formula & system & functional & remark & result \\
\hline
O vacancy near the o-Hf$_{0.5}$Zr$_{0.5}$O$_{2}$(100)/a-SiO$_{2}$ interface & 5.9 Å into the orthorhombic Hf0.5Zr0.5O2 from interface 1, total charge +2, reaction: H in the O vacancy + H on a nearby anion → the vacancy + H2 & r2SCAN meta-GGA & one path at one site in one model; the reactants have a lower arrangement; only H's modes are counted; not checked against measurements & vibrational zero-point term in the forward activation barrier for ¹H -0.091 eV; zero-point energy correction to the forward activation energy, with deuterium -0.064 eV; zero-point vibrational energy correction to the reverse activation barrier, ordinary hydrogen (¹H) -0.058 eV; zero-point correction to the reverse barrier with deuterium -0.041 eV; ΔZPE of reaction for H -0.033 eV; zero-point energy correction to the reaction energy, with deuterium -0.024 eV \\
MoH2Cp2* → MoH2(Cp)* + (Cp)* on Mo(110) at a H precoverage of 4.6 nm⁻² & 1.75 nm² surface supercell & rev-vdW-DF2 & - & ZPVE correction to the forward barrier height 0.03 eV \\
silicon dangling bond back-bonded to three oxygen atoms near the interface of SiO$_{2}$ with Si(110) & 4.3 Å into the amorphous SiO2 from interface 2, total charge 0, reaction: Si-H + HCl → Si-Cl + H2 & r2SCAN meta-GGA & one path at one site in one model; the reactants have a lower arrangement; only H's modes are counted; not checked against measurements & vibrational zero-point term in the forward activation barrier for ¹H -0.078 eV; zero-point energy correction to the forward activation energy, with deuterium -0.055 eV; zero-point vibrational energy correction to the reverse activation barrier, ordinary hydrogen (¹H) 0.020 eV; zero-point correction to the reverse barrier with deuterium 0.014 eV; ΔZPE of reaction for H -0.098 eV; zero-point energy correction to the reaction energy, with deuterium -0.070 eV \\
a Ge dangling bond (backed by two Ge and one O) near the interface of SiO2 on Ge(001) & 0.6 Å into the Ge from interface 1, total charge 0, reaction: Ge• + NH3 → Ge-NH2 + H & r2SCAN meta-GGA & one path at one site in one model; the bonds that change differ from those named; the released atom ends up bonded, not free; the reactants have a lower arrangement; only H's modes are counted; not checked against measurements & vibrational zero-point term in the forward activation barrier for ¹H -0.267 eV; zero-point energy correction to the forward activation energy, with deuterium -0.189 eV; zero-point vibrational energy correction to the reverse activation barrier, ordinary hydrogen (¹H) -0.105 eV; zero-point correction to the reverse barrier with deuterium -0.074 eV; ΔZPE of reaction for H -0.162 eV; zero-point energy correction to the reaction energy, with deuterium -0.114 eV \\
intact Ga–O bond close to the HfO$_{2}$/GaN(0001) interface & 0.0 Å into the GaN from interface 1, the Ga face, (0001), of GaN against HfO2, total charge 0, reaction: among the atoms of Ga-O + H2, a step that breaks O-Hf, O-Hf, Hf-O, Hf-O, Hf-H, Hf-O, O-Hf and H-H and forms O-H, O-Hf, Hf-O, O-Hf, Hf-O, Hf-O, Hf-H and Hf-O & r2SCAN meta-GGA & one path at one site in one model; a more direct path may be much lower; may include a change elsewhere in the stack; the top is that of the reactants' approach, before the bond breaks; only H's modes are counted; not checked against measurements & vibrational zero-point term in the forward activation barrier for ¹H -0.045 eV; zero-point energy correction to the forward activation energy, with deuterium -0.032 eV; zero-point vibrational energy correction to the reverse activation barrier, ordinary hydrogen (¹H) -0.111 eV; zero-point correction to the reverse barrier with deuterium -0.078 eV; ΔZPE of reaction for H 0.066 eV; zero-point energy correction to the reaction energy, with deuterium 0.047 eV \\
regular Hf-O bond near the interface of HfO$_{2}$ on Si(001) & 1.7 Å into the amorphous HfO2 from interface 1, the upper (001) face of Si against HfO2, total charge 0, reaction: Hf-O + NH3 → Hf-NH2 + H-O & r2SCAN meta-GGA & one path at one site in one model; the bonds that change differ from those named; only H's modes are counted; not checked against measurements & vibrational zero-point term in the forward activation barrier for ¹H -0.055 eV; zero-point energy correction to the forward activation energy, with deuterium -0.039 eV; zero-point vibrational energy correction to the reverse activation barrier, ordinary hydrogen (¹H) -0.032 eV; zero-point correction to the reverse barrier with deuterium -0.022 eV; ΔZPE of reaction for H -0.023 eV; zero-point energy correction to the reaction energy, with deuterium -0.016 eV \\
dangling bond on a germanium atom with two Ge and one O nearest neighbors, in the vicinity of the Al$_{2}$O$_{3}$/Ge(001) interface & 0.9 Å into the Ge from interface 1, the upper (001) face of Ge against Al2O3, total charge 0, reaction: Ge-H → bare Ge + H in a nearby bond & r2SCAN meta-GGA & one path at one site in one model; the bonds that change differ from those named; only H's modes are counted; not checked against measurements & vibrational zero-point term in the forward activation barrier for ¹H -0.064 eV; zero-point energy correction to the forward activation energy, with deuterium -0.045 eV; zero-point vibrational energy correction to the reverse activation barrier, ordinary hydrogen (¹H) -0.051 eV; zero-point correction to the reverse barrier with deuterium -0.036 eV; ΔZPE of reaction for H -0.013 eV; zero-point energy correction to the reaction energy, with deuterium -0.009 eV \\
an O vacancy near the interface of SiO2 on the polar faces of 4H-SiC & 3.1 Å into the amorphous SiO2 from interface 1, the Si face, (0001), of 4H-SiC against SiO2, total charge 0, reaction: Si-Si + NH3 → Si-NH2 + H-Si & r2SCAN meta-GGA & one path at one site in one model; the bonds that change differ from those named; an end point may not be fully relaxed; the reactants have a lower arrangement; the products have a lower arrangement; only H's modes are counted, with one too many at the saddle; not checked against measurements & vibrational zero-point term in the forward activation barrier for ¹H -0.050 eV; zero-point energy correction to the forward activation energy, with deuterium -0.035 eV; zero-point vibrational energy correction to the reverse activation barrier, ordinary hydrogen (¹H) 0.038 eV; zero-point correction to the reverse barrier with deuterium 0.027 eV; ΔZPE of reaction for H -0.088 eV; zero-point energy correction to the reaction energy, with deuterium -0.062 eV \\
O vacancy in the vicinity of the a-HfO$_{2}$/a-La$_{2}$O$_{3}$ interface & 5.4 Å into the amorphous HfO2 from interface 1, total charge +1, reaction: H in the O vacancy → the vacancy + H on a nearby anion & r2SCAN meta-GGA & one path at one site in one model; a higher saddle may be missing; only H's modes are counted; not checked against measurements & vibrational zero-point term in the forward activation barrier for ¹H 0.040 eV; zero-point energy correction to the forward activation energy, with deuterium 0.029 eV; zero-point vibrational energy correction to the reverse activation barrier, ordinary hydrogen (¹H) -0.042 eV; zero-point correction to the reverse barrier with deuterium -0.029 eV; ΔZPE of reaction for H 0.082 eV; zero-point energy correction to the reaction energy, with deuterium 0.058 eV \\
near-interface Ge dangling bond backed by three Ge, HfO$_{2}$ on Ge(001) & 0.6 Å into the Ge from interface 1, the upper (001) face of Ge against HfO2, total charge +1, reaction: Ge-H + H on an anion → bare Ge + H2 & r2SCAN meta-GGA & one path at one site in one model; an end point may not be fully relaxed; more than one step, with one saddle converged; the path dips below its end; only H's modes are counted; not checked against measurements & vibrational zero-point term in the forward activation barrier for ¹H -0.130 eV; zero-point energy correction to the forward activation energy, with deuterium -0.092 eV; zero-point vibrational energy correction to the reverse activation barrier, ordinary hydrogen (¹H) -0.014 eV; zero-point correction to the reverse barrier with deuterium -0.010 eV; ΔZPE of reaction for H -0.116 eV; zero-point energy correction to the reaction energy, with deuterium -0.082 eV \\
a regular Ge-Ge bond near the interface of GeO2 on Ge(001) (model 2) & 0.0 Å into the Ge from interface 1, total charge +1, reaction: Ge-H-Ge → Ge-Ge + H on a nearby anion & r2SCAN meta-GGA & one path at one site in one model; the products have a lower arrangement; only H's modes are counted; not checked against measurements & vibrational zero-point term in the forward activation barrier for ¹H -0.066 eV; zero-point energy correction to the forward activation energy, with deuterium -0.047 eV; zero-point vibrational energy correction to the reverse activation barrier, ordinary hydrogen (¹H) -0.197 eV; zero-point correction to the reverse barrier with deuterium -0.139 eV; ΔZPE of reaction for H 0.131 eV; zero-point energy correction to the reaction energy, with deuterium 0.092 eV \\
intact Al–O bond close to the Al$_{2}$SiO$_{5}$/GaN(0001) interface & 1.1 Å into the amorphous Al2SiO5 from interface 2, the N face, (000-1), of GaN against Al2SiO5, total charge 0, reaction: Al-O + H2 → Al-H + H-O & r2SCAN meta-GGA & one path at one site in one model; the bonds that change differ from those named; the products have a lower arrangement; only H's modes are counted, with one too many at the saddle; not checked against measurements & vibrational zero-point term in the forward activation barrier for ¹H 0.026 eV; zero-point energy correction to the forward activation energy, with deuterium 0.019 eV; zero-point vibrational energy correction to the reverse activation barrier, ordinary hydrogen (¹H) -0.012 eV; zero-point correction to the reverse barrier with deuterium -0.009 eV; ΔZPE of reaction for H 0.039 eV; zero-point energy correction to the reaction energy, with deuterium 0.027 eV \\
an O vacancy near the interface of amorphous SiO2 on monolayer MoS2 & 8.0 Å into the amorphous SiO2 from interface 1, total charge 0, reaction: Si-Si + H2 → Si-H + H-Si & r2SCAN+rVV10 & one path at one site in one model; may include a change elsewhere in the stack; only H's modes are counted; not checked against measurements & vibrational zero-point term in the forward activation barrier for ¹H 0.024 eV; zero-point energy correction to the forward activation energy, with deuterium 0.017 eV; zero-point vibrational energy correction to the reverse activation barrier, ordinary hydrogen (¹H) -0.095 eV; zero-point correction to the reverse barrier with deuterium -0.068 eV; ΔZPE of reaction for H 0.119 eV; zero-point energy correction to the reaction energy, with deuterium 0.084 eV \\
O-vacancy defect near the Al$_{2}$O$_{3}$–4H-SiC(0001) interface & 3.4 Å into the amorphous Al2O3 from interface 1, the Si face, (0001), of 4H-SiC against Al2O3, total charge +1, reaction: H in the O vacancy → the vacancy + H on a nearby anion & r2SCAN meta-GGA & one path at one site in one model; may include a change elsewhere in the stack; more than one step, with one saddle converged; the products have a lower arrangement; only H's modes are counted; not checked against measurements & vibrational zero-point term in the forward activation barrier for ¹H -0.083 eV; zero-point energy correction to the forward activation energy, with deuterium -0.058 eV; zero-point vibrational energy correction to the reverse activation barrier, ordinary hydrogen (¹H) -0.186 eV; zero-point correction to the reverse barrier with deuterium -0.131 eV; ΔZPE of reaction for H 0.103 eV; zero-point energy correction to the reaction energy, with deuterium 0.073 eV \\
O vacancy in the vicinity of the a-SiO$_{2}$/a-La$_{2}$O$_{3}$ interface & 3.1 Å into the amorphous La2O3 from interface 1, total charge 0, reaction: the O vacancy + H2 → 2 H on its cations & r2SCAN meta-GGA & one path at one site in one model; a lower spin state wasn't relaxed; no saddle lies above both ends; only H's modes are counted; not checked against measurements & vibrational zero-point term in the forward activation barrier for ¹H -0.034 eV; zero-point energy correction to the forward activation energy, with deuterium -0.024 eV; zero-point vibrational energy correction to the reverse activation barrier, ordinary hydrogen (¹H) 0.094 eV; zero-point correction to the reverse barrier with deuterium 0.066 eV; ΔZPE of reaction for H -0.127 eV; zero-point energy correction to the reaction energy, with deuterium -0.090 eV \\
Si₂Ge≡Ge• centre near the SiO$_{2}$/relaxed Si$_{0.25}$Ge$_{0.75}$(001) interface & 1.4 Å into the Si0.25Ge0.75 from interface 1, total charge 0, reaction: Ge• + NH3 → Ge-NH2 + H & r2SCAN meta-GGA & one path at one site in one model; the released atom ends up bonded, not free; an end point may not be fully relaxed; the path dips below its start; the products have a lower arrangement; only H's modes are counted; not checked against measurements & vibrational zero-point term in the forward activation barrier for ¹H -0.235 eV; zero-point energy correction to the forward activation energy, with deuterium -0.167 eV; zero-point vibrational energy correction to the reverse activation barrier, ordinary hydrogen (¹H) -0.093 eV; zero-point correction to the reverse barrier with deuterium -0.066 eV; ΔZPE of reaction for H -0.143 eV; zero-point energy correction to the reaction energy, with deuterium -0.101 eV \\